Simulation summary

Q: What does DFT-r2SCAN give for a neutral K interstitial in CsK2Cu3Sb2 (space group R-3m) (32-atom cell, from the pure elements) (remark: doubtful)?
A: The formation energy E_f is 0.67 eV.

Q: What does rev-vdW-DF2 give for a two-dimensional structure of orthorhombic SrO4Cl2 (space group Ccce, no. 68) (thickness of 2 layers) (remark: doubtful)?
A: The m_h* (harmonic average over directions) is 3.036 m0.

Task: estimate the HSEsol result for the (010) surface of Al5As3Sb2 (space group Cm) (6.2 Å film).
Answer: ionization potential 5.63 eV

Q: What does DFT-r2SCAN give for a neutral copper-site vacancy (site 2 of 3) in tetragonal Sr2Cu4AlGe3 (space group P-4m2, no. 115) (30-atom host supercell)?
A: The N(E) within ~0.4 eV of E_F is 0.422 states/eV per atom.

Q: What does DFT-r2SCAN give for hexagonal ordered Mg2RhSn0.5Ge0.5(11-20) surface (space group P-6m2, no. 187) (4.4 Å thin film)?
A: The E_surf is 1.08 J m⁻².

Q: What does DFT-r2SCAN give for a tin dopant on a gallium site in cubic RuPdGaAl (space group F-43m, no. 216) (1 in every 8 substituted)?
A: The substitutional energy is 1.35 eV.

Q: What does PET-MAD-S 1.6 (machine-learned potential) give for MgTl2Cl4 (space group C2/m)?
A: The cell volume per atom is 26.7 Å^3/atom.

Task: estimate the DFT-r2SCAN result for a sulfur dopant on a fluorine site in rhombohedral CuF3 (copper trifluoride) (space group R-3c, no. 167) (1 in every 24 substituted).
Answer: substitutional energy 0.08 eV